Calculated properties

formula	space group	system	functional	remark	result
α-Al2O3	R-3c	C on Al's site next to interstitial O, charge 0, spin 1/2, about C1 symmetry, nucleus: Al with 6 O at 1.81 to 2.08 Å, 1.88 Å from the atom with the most spin	PBEsol on HSE06 geometries	this charge is never the stable one; the isotropic part lacks core polarization	isotropic ²⁷Al hyperfine coupling a -14.2 MHz; axial ²⁷Al hyperfine coupling b (A∥ = a + 2b) 0.96 MHz
β-Si3N4(0001) with 6.0 OH/nm² and 6.0 NH/nm²	-	reaction O-H* + HfCp(OMe)3 → O-Hf(C5H5)(OMe)2* + MeOH (HfCp(OMe)3 = (cyclopentadienyl)trimethoxohafnium), 1.50 nm² slab cell, gas phase at 10 Pa	transition-state theory on ωB97M-V//r2SCAN+rVV10	not checked against measurements; the slab has a lower form	Arrhenius activation energy of desorption of the gaseous product (250 °C) 0.61 eV; log10 of the rate constant of desorption of the gaseous product in s⁻¹ (250 °C) 11.5